Simulation summary

crystal, space group, theory, average volume per atom [Å³/atom]
ordered In0.625Ga0.375P, C2/m, r2SCAN, 19